Simulation summary

We ran r²SCAN+rVV10 on ordered ZrSe1.5S0.5 [P-3m1] and found that its density is 5.00 g/cm³, its energy above competing phases is 3 meV/atom and its cohesive energy is 5.48 eV/atom. When KAlO2 (potassium aluminate) [P2_12_12_1] is calculated with r²SCAN, the density is 2.85 g/cm³, the energy above competing phases is -147 meV/atom and the cohesive energy is 5.34 eV/atom. When Li2HgSc2Te5 [R3m] is calculated with r²SCAN+rVV10, the formation energy is -1.11 eV/atom. Experimentally, CrS (α) has a formation enthalpy of -155.65 kJ/mol (298 K). We ran r²SCAN on CrS (chromium monosulfide) [P4/nmm] and found that its formation energy is -0.70 eV/atom. Measurements on MnF2 (rutile, P42/mnm) find an ordered moment of 5 μB (for Mn). When alpha-PbO2-type manganese difluoride is calculated with r²SCAN+rVV10, the largest atomic moment is 4.18 μB, the magnetisation is 0.00 T and the lead of parallel spins over the best other order is -33 meV per magnetic atom. We ran HSEsol on Ca3SeS2 [I4/mmm] and found that its magnetic moment is 0.00 μB/atom. We ran r²SCAN on CaMn2SbN [Cmcm] and found that its volume is 18.3 Å³/atom. When WAlGe [I4mm] is calculated with GGA-PBE, the volume is 15.3 Å³/atom. We ran r²SCAN on Lu2PaS4 [P2/m] and found that its density is 7.35 g/cm³, its energy above competing phases is 52 meV/atom, its cohesive energy is 5.94 eV/atom and its states at Fermi level is 0.44 per eV per atom. When Ba2BiAt [I4_1/amd] is calculated with r²SCAN+rVV10, the volume is 46.8 Å³/atom. We ran r²SCAN with independent particles and r²SCAN's gap, at long wavelengths on Mg2NiH4 (magnesium nickel hydride) [C2/c] (gap: own, wavelength: 589, thickness: 500) and found that its long-wave refractive index by independent particles is 2.61 and its long-wave birefringence by independent particles is 0.013. When Na3P (sodium phosphide) [Fm-3m] is calculated with r²SCAN+rVV10, the shear modulus is 18 GPa and the Young's modulus is 45 GPa. When Na5LiSbP [P-6m2] is calculated with r²SCAN, the calculated least direct gap is 1.01 eV. When ReCoOs [Ama2] is calculated with r²SCAN, the largest atomic moment is 1.21 μB, the magnetisation is 0.00 T, the size of the spin polarisation at Fermi level is 0.0 % and the lead of parallel spins over the best other order is -13 meV per magnetic atom. We ran r²SCAN on Mn2HgSb2 [I4/mmm] and found that its calculated least direct gap is 0.63 eV. We ran r²SCAN on BaIn2O2S2 [P-3m1] and found that its magnetic moment is 0.00 μB/atom.